Calculated properties

ordered Hf0.5Zr0.5O2 in Pc, Ta-on-Hf substitution paired with a C-on-O substitution (TaHf–CO), polar orthorhombic phase, Hf and Zr in alternate (001) planes, charge +3, on the O site with 2 Hf at 2.04 to 2.13 Å and 1 Zr at 2.17 Å by r2SCAN meta-GGA (remark: such values missed their lab check) => initial-state O 1s binding-energy shift from the perfect crystal (one atom 1.6 Å from the defect's centre) 2.33 eV, initial-state O 1s binding-energy shift from the perfect crystal (one atom 1.8 Å from the defect's centre) 2.08 eV, initial-state O 1s binding-energy shift from the perfect crystal (one atom 2.3 Å from the defect's centre) 1.18 eV, initial-state O 1s binding-energy shift from the perfect crystal (one atom 2.5 Å from the defect's centre) 0.94 eV, initial-state O 1s binding-energy shift from the perfect crystal (one atom 3.0 Å from the defect's centre) 0.43 eV, initial-state O 1s binding-energy shift from the perfect crystal (one atom 3.1 Å from the defect's centre) 0.88 eV